Calculated properties

ordered Rb<sub>0.5</sub>Li<sub>0.5</sub>Cl [Cmcm]
functional: PET-OMat-S+D3(BJ) (machine-learned potential)
E<sub>form</sub>: -2.15 eV/atom

ordered Ga<sub>1.5</sub>Al<sub>0.5</sub>NAs(010) surface [Cm], 7.1 Å thick film
functional: hybrid DFT (HSE06)
remark: doubtful: it includes the strain energy of another functional's geometry
surface energy: -0.01 J m⁻²

Mo<sub>2</sub>P<sub>3</sub> [P-6m2], Te<sub>P</sub> (6-fold site), 1 of 21 replaced
functional: DFT (PBEsol)
substitution energy: 3.25 eV

Nb<sub>2</sub>ScSi<sub>2</sub> [P4/mbm]
functional: SevenNet-l3i5 (machine-learned potential)
c<sub>44</sub>: 99.13 GPa
Poisson's ratio (Voigt–Reuss–Hill average): 0.251
longitudinal wave velocity of the polycrystalline aggregate: 6.489 km s⁻¹
transverse acoustic velocity v<sub>T</sub> in polycrystalline form: 3.743 km s⁻¹
Debye temperature Θ<sub>D</sub> from the average sound velocity: 481.8 K